{"formula": "ZrV₂N", "sg": "No. 129", "xc": "GGA-PBEsol", "K_0 [GPa]": 220}
{"formula": "Sn₂PbSi₅", "sg": "No. 111", "xc": "HISS", "K_0 [GPa]": 74}
{"formula": "VNbMo4", "sg": "P-3m1", "xc": "PET-OMat-S (machine-learned potential)", "K_0 [GPa]": 228}
{"formula": "WMoRuPt", "sg": "No. 40", "xc": "GGA-PBEsol", "K_0 [GPa]": 308}
{"formula": "ZrAlGa2", "sg": "P4/mmm", "xc": "GGA-PBEsol", "K_0 [GPa]": 106}
{"formula": "LaMnCoP2", "sg": "I-4m2", "xc": "PET-OMat-S (machine-learned potential)", "K_0 [GPa]": 113}
{"formula": "Li", "sg": "Fm-3m", "xc": "GGA-PBEsol", "K_0 [GPa]": 14, "experimental value": "Li (Im-3m): bulk modulus 11.6 GPa (300 K)"}
{"formula": "B₅N₄As", "sg": "No. 82", "xc": "GGA-PBEsol", "K_0 [GPa]": 293}
{"formula": "HfIrPtNi", "sg": "No. 47", "xc": "MACE-MPA-0 (machine-learned potential)", "K_0 [GPa]": 236}
{"formula": "Co₂Sn₃Pb", "sg": "No. 42", "xc": "GGA-PBEsol", "K_0 [GPa]": 109}
{"formula": "SrMgAu2In2", "sg": "P-3m1", "xc": "HSE", "K_0 [GPa]": 55}
{"formula": "TaTiW₂", "sg": "No. 225", "xc": "r²SCAN", "K_0 [GPa]": 227}
{"formula": "SrFeIrSe6", "sg": "P312", "xc": "HSE", "remark": "doubtful", "K_0 [GPa]": 63}
{"formula": "OsHBr₆", "sg": "No. 12", "xc": "rVV10", "K_0 [GPa]": 17}
{"formula": "LaAuPdIn", "sg": "No. 160", "xc": "GGA-PBEsol", "K_0 [GPa]": 81}
{"formula": "CaZnGa₂", "sg": "No. 63", "xc": "SevenNet-0 (machine-learned potential)", "K_0 [GPa]": 50}
{"formula": "CsSnCl₃ (cesium trichlorostannate)", "sg": "No. 62", "xc": "PET-OMAD-S+D3(BJ) (machine-learned potential)", "K_0 [GPa]": 21}
{"formula": "CuNi4Al5", "sg": "P4/mmm", "xc": "GGA-PBEsol", "K_0 [GPa]": 164}
{"formula": "RbK₂TlCl₄", "sg": "No. 10", "xc": "HSE", "K_0 [GPa]": 17}
{"formula": "Ti₅Ta", "sg": "No. 189", "xc": "EAM (force field)", "remark": "doubtful: the cell is unstable against strain in DFT", "K_0 [GPa]": 110}
{"formula": "Na₂YCuI₅Br", "sg": "No. 1", "xc": "GGA-PBEsol", "K_0 [GPa]": 13}
{"formula": "Y₂CuGa", "sg": "No. 225", "xc": "r²SCAN", "K_0 [GPa]": 74}
{"formula": "CdZn₂S₃", "sg": "No. 119", "xc": "GGA-PBEsol", "K_0 [GPa]": 72}
{"formula": "SrMgAu2Sn2", "sg": "P-3m1", "xc": "HSE", "K_0 [GPa]": 61}